[RPBE on rescaled r2SCAN geometries] hexagonal TaSi2 (space group P6222, no. 180), interstitial P diffusion, P kicks out Si and takes its lattice site en route (remark: not checked against measurements): migration energy for three-dimensional diffusion excluding zero-point energy = 0.73 eV, ZPE-corrected 3D migration barrier (ZPE from r2SCAN) = 0.71 eV
[RPBE on rescaled r2SCAN geometries] tetragonal Ta4N3 (space group I4/mmm, no. 139), interstitial H diffusion (remark: not checked against measurements): migration energy for three-dimensional diffusion excluding zero-point energy = 3.11 eV, ZPE-corrected 3D migration barrier (ZPE from r2SCAN) = 3.24 eV
[r2SCAN+rVV10 on rescaled r2SCAN geometries] Al3Sc (space group Pm-3m), Br migration by the interstitial mechanism, at rest Br takes a site of Al and pushes that atom out (remark: not checked against measurements; the small cell strains the saddle, raising its energy): migration energy for three-dimensional diffusion excluding zero-point energy = 1.51 eV, ZPE-corrected 3D migration barrier (ZPE from r2SCAN) = 1.52 eV
[RPBE on rescaled r2SCAN geometries] tetragonal RuO2 (space group P42/mnm, no. 136), interstitial N diffusion, resting state: N_O + kicked-out O (remark: not checked against measurements; run without spin, though r2SCAN would give the crystal moments): migration energy for three-dimensional diffusion excluding zero-point energy = 1.29 eV, ZPE-corrected 3D migration barrier (ZPE from r2SCAN) = 1.25 eV